Simulation summary

Al-Ta-Hf-O glass (cation ratio Al:Ta:Hf = 46:38:16) by r2SCAN+rVV10 (remark: a learned potential made the glass; this method failed its lab check; its conductivities tend to be low) => Allen-Feldman thermal conductivity (600 K) 0.984 W/(m K)